{"formula": "reduced-density amorphous InGaZnO₄ (ρ = 5.53 g cm⁻³)", "case": "O atom (bonded to 1 In, 1 Ga and 2 Zn; 3.75 Å from the defect) at interstitial H (charge +1; as a hydroxyl; nearest metals Zn at 2.3 Å, Ga at 2.5 Å, In at 2.6 Å, Zn at 2.8 Å and In at 2.9 Å)", "xc": "HSE06 on r2SCAN geometries", "remark": "such values missed their lab check; a learned potential made the glass", "C_Q (e²qQ/h) of ¹⁷O [MHz]": 3.08}
{"formula": "alpha-quartz SiO₂", "case": "N_O-P_Si, charge +1, spin 1/2, about C1 symmetry, nucleus: N with 1 P at 1.62 Å and 1 Si at 1.75 Å, part of the defect and with the most spin", "xc": "DFT-HSE06", "¹⁴N Fermi contact hyperfine constant [MHz]": 26.6, "¹⁴N anisotropic hyperfine constant b (A∥ = a + 2b) [MHz]": 39.9, "N↑ − N↓ in the atom's Voronoi cell [electrons]": 0.849, "net s-electron spin within the atom's projector augmented-wave sphere [electrons]": 0.020, "p-orbital spin population in the atom's PAW sphere [electrons]": 0.542}
{"formula": "O-precovered Ru(0001) (0.25 ML, hcp sites, 2×2)", "case": "Cl atom (bonded to 3 Ru of the surface) of reacted WOCl4 (split into Cl3OW (on O and Ru) and Cl (on Ru)), surface coverage 0.99 nm⁻²", "xc": "PBEsol ΔSCF on r2SCAN+rVV10 geometries", "remark": "its lab check passed, but had no case like this; other products may be lower", "Cl 2p3/2 BE (vs. EF, one-point calibration to experiment) [eV]": 198.58}
{"formula": "fluorinated wurtzite ZnO(0001), with 5.6 bridging F per nm², after replacing 1.8 O per nm² by 2 F each", "case": "removal of one surface atom as ZnF2(g), 1.08 nm² cell", "xc": "HSE06//r2SCAN+rVV10", "remark": "not checked against measurements; a rebuilt layer, which a real surface needn't reach; an upper bound; the polar slab has an unscreened field", "ΔE_rem (minimum over sites found, any ligands supplied by the surface) [eV]": 3.34}
{"formula": "RuTi", "sg": "Pm3̄m, No. 221", "case": "vacancy-assisted Cu migration, on the Ru sublattice, in a pair with one Ru vacancy", "xc": "RPBE on r2SCAN geometries", "remark": "not checked against measurements; an upper bound; activation energies built on it missed their lab check", "barrier to long-range 3D migration [eV]": 3.72, "E_saddle,max (solute hops) − E_min (solute–vacancy pair) [eV]": 3.05}
{"formula": "the reaction SiH4* + Cl* → SiH3* + HCl* on Si-terminated NiSi2(111)", "xc": "rev-vdW-DF2", "remark": "not checked against measurements", "energy change of the surface reaction, each species adsorbed on its own [eV]": 0.66}
{"formula": "bixbyite In2O3", "sg": "Ia-3", "case": "interstitial Zn, charge +2, no free-carrier scattering, 1e20 defects/cm³", "xc": "PBEsol (partly with r2SCAN force constants) + T-matrix and Boltzmann transport", "remark": "the same calculation in r2SCAN missed its lab check on dopants that give free carriers; the defect's scattering is probably a little low", "κL (300 K, boundary MFP 20 nm) [W m-1 K-1]": 2.89, "κL (300 K, boundary MFP 100 nm) [W m-1 K-1]": 4.20, "κL (300 K, boundary MFP 1000 nm) [W m-1 K-1]": 6.55}
{"formula": "2H-WSe₂", "case": "In_W", "xc": "r2SCAN+rVV10", "net atomic charge of In from Bader analysis, defect charge state 0 [e]": 1.18, "net atomic charge of In from Bader analysis, defect charge state -2 [e]": 1.21}
{"formula": "aqueous complexation reaction [Ru(H₂O)₆]2+ + C₃H₄N₂ = [Ru(C₃H₄N₂)(H₂O)₅]2+ + H₂O", "case": "ligand, in any protonation state: imidazole", "xc": "ωB97M-V/SMD//B3LYP-D4 with 12 explicit outer waters plus a DLPNO-CCSD(T) correction found without them", "remark": "the same calculation in ωB97M-V/SMD missed its lab check; the method's mean absolute error on like measurements is 2.3 log units; a structure keeps a stray imaginary mode", "base-10 logarithm of the binding constant K at 25 °C": 10.7}
{"formula": "aqueous-phase oxidation of Si(SiH₃)₂(OH)-SiH₃ (a model cluster for silicon) by HO₂⁻ at the Si-Si bond", "case": "1 further explicit water, etchant at 1 mol/L, multistep oxidation", "xc": "PBE0-D3(BJ)/SMD//B3LYP-D4", "remark": "this method missed its lab check; with so few waters the separated reactants lie too high, so the etchant seems too reactive", "G_rel of the reactant complex (RC) at 25 °C, with the infinitely separated reactants set to zero [kJ mol⁻¹]": -16.4, "activation free energy from the separated reactants to the first transition state (Si–O bond formation) at 25 °C [kJ mol⁻¹]": 17.5, "free energy ΔG of the reaction intermediate referenced to infinitely separated reactants (adduct, 25 °C) [kJ mol⁻¹]": 0.8, "G_rel of the product complex (25 °C, reference: infinitely separated reactants) [kJ mol⁻¹]": -515.1}
{"formula": "Cr on Hf's site in free-standing monolayer 1T-HfSe2", "xc": "r2SCAN+rVV10+SOC", "remark": "a shallow level, mostly set by the cell's size; depends on the cell's size; such values missed their lab check", "(0/-) level relative to the valence band maximum [eV]": 0.18, "(0/-) level's depth below the conduction band minimum [eV]": 0.60, "ε(0/-1) vs. vacuum [eV]": -5.54}
{"formula": "diamond cubic Si", "sg": "Fd3̄m, No. 227", "case": "C_Si, charge 0, Td symmetry, atom: the defect's C, with 4 Si as neighbours", "xc": "DFT-r2SCAN", "highest single-atom vibrational wavenumber with all other atoms frozen [cm^-1]": 553, "second-highest vibrational wavenumber from the single-atom partial Hessian (all other atoms frozen) [cm^-1]": 552, "Einstein-oscillator wavenumber ν̃_E for one atom vibrating along its axis of smallest force constant in an otherwise rigid lattice [cm^-1]": 547}
{"formula": "dangling bond on an N atom bonded to two Si, near Si₃N₄/polar-Al₀.₂₅Ga₀.₇₅N interfaces", "case": "2.7 Å into the amorphous Si3N4 from interface 1, the metal face, (0001), of Al0.25Ga0.75N against Si3N4, total charge 0, reaction: N-H → bare N + H on a nearby anion", "xc": "r2SCAN + harmonic transition-state theory", "remark": "one path at one site in one model; only H's modes are counted; no tunnelling; not checked against measurements", "H/D KIE for the forward step at 125 °C": 3.5, "H/D KIE for the forward step at 400 °C": 2.2, "KIE (kH/kD) of the reverse reaction at 125 °C": 3.4, "KIE (kH/kD) of the reverse reaction at 400 °C": 2.2}
{"formula": "4H-SiC(0001), with one OH on each top Si atom", "case": "aniline adsorbed, 0.98 nm² cell", "xc": "r2SCAN+rVV10", "remark": "not checked against measurements; on the hexagonally stacked one of this polytype's two terraces", "molecular E_ads, negative for exothermic adsorption [eV]": -0.64}
{"formula": "product complex of the gas-phase reaction CH3C(O)OH + Si(OH)3(Si(OH)3) → SiH(OH)3 + Si(OH)3(OC(O)(CH3))", "case": "singlet; second reactant: a molecular model of an oxygen vacancy, which is an Si-Si bond; surface modeled: silica", "xc": "ωB97M-V//ωB97X-D3(BJ)", "remark": "not checked against measurements", "298 K enthalpy referenced to the isolated reactants [kJ mol⁻¹]": -182.7}
{"formula": "SiO₂/strained-Si₀.₇₅Ge₀.₂₅(110) (in-plane lattice constant of Si)", "case": "mean line of the regular Si atoms inside the amorphous SiO2 in a stack", "xc": "PBEsol ΔSCF on HSE06 geometries", "remark": "one small model of the interface; includes this model's interface dipole", "silicon 2p core-electron binding energy (ref. Si₀.₇₅Ge₀.₂₅ VBM, single-line experimental calibration) [eV]": 103.47}
{"formula": "H loss from adsorbed Mo(NH₂)Cl to give Mo(NH)Cl* and H* on β-Mo₂N(001) with Mo/N termination", "xc": "rev-vdW-DF2", "remark": "this method missed its lab check; the program warned about an electronic state", "activation energy from the adsorbed reactant [eV]": 1.13}
{"formula": "B2H6 adsorbed on Si0.5Ge0.5(100)-(2×1), with one Cl on each dimer atom", "case": "coverage 0.82 per nm², intact", "xc": "r2SCAN+rVV10", "remark": "not checked against measurements; one random arrangement of the alloy", "E_ads (negative for stable adsorption) [eV]": -0.19}
{"formula": "W substituting for Si at the coincidence interface of tetragonal WSi2(110) with Ta-terminated WC-type TaN(0001)", "case": "one antisite atom per 0.71 nm², matched at 4:9 surface cells, rotated by 0.2°, TaN strained by 3.1% and 2.3%", "xc": "DFT-PBEsol", "remark": "not checked against measurements; an idealized interface, with no sites tried inside the TaN", "minimum segregation energy over all sites, relative to a substitutional site in bulk WSi₂ (negative if bound) [eV]": -3.04}
{"formula": "wurtzite AlN alloyed with Ca and Hf at 8.33% and 8.33% of the cation sites, respectively", "case": "(0001) monodomain film, in-plane biaxial strain +2%, a single quasi-random Al₄₀Ca₄Hf₄N₄₈ configuration", "xc": "DFT (LDA)", "remark": "not checked against measurements", "elastic modulus C11 [GPa]": 302, "elastic modulus C12 [GPa]": 125, "elastic modulus C13 [GPa]": 119, "elastic modulus C33 [GPa]": 225, "elastic modulus C44 [GPa]": 107}
{"formula": "wurtzite GaN", "sg": "P6₃mc, No. 186", "case": "Ge_Ga-V_Ga, charge -1, spin 1/2, about Cs symmetry, nucleus: Ge with 4 N at 1.79 to 1.91 Å, part of the defect, 5.12 Å from the atom with the most spin", "xc": "DFT-HSE06", "⁷³Ge quadrupolar coupling constant [MHz]": 38.9, "nuclear quadrupole coupling asymmetry η": 0.28, "N↑ − N↓ in the atom's Voronoi cell [electrons]": 0.000}
{"formula": "beta-Ga₂O₃", "sg": "C2/m, No. 12", "case": "Li_Ga-Hᵢ, Cs-symmetric center with net charge +1 at a 4-coordinated gallium position", "xc": "RPBE at r2SCAN's lattice", "remark": "further local modes may be missing", "length of the defect's H-O bond [Å]": 0.975, "H···A distance (A = nearest acceptor faced by the defect H, here O) [Å]": 2.176}
{"formula": "monoclinic (P21/c) ZrO2 with Gd on 6.25% of the cation sites, Si on 3.12% of the cation sites and compensating vacancies on 1.56% of the O sites", "case": "stress-free, one quasi-random Zr29Gd2SiO63 cell", "xc": "HSE06 on r2SCAN+rVV10 geometries", "remark": "not checked against measurements; 4f levels left out", "energy of the highest filled state with respect to the polar Pca2_1 phase's, with the anions as the alignment reference [eV]": 0.00, "conduction band edge relative to that of the polar Pca21 phase, with levels aligned at the anions [eV]": 0.05}
{"formula": "an isolated pair of neutral F and Mn atoms", "case": "lowest electronic state found, relative to the separate atoms", "xc": "scalar-relativistic LDA", "remark": "not checked against measurements", "E_int at R = 0.4 Å [eV]": 925.8, "E_int at R = 0.45 Å [eV]": 647.0, "E_int at R = 0.5 Å [eV]": 455.2, "E_int at R = 0.6 Å [eV]": 235.4, "E_int at R = 0.7 Å [eV]": 129.7, "E_int at R = 0.8 Å [eV]": 75.60}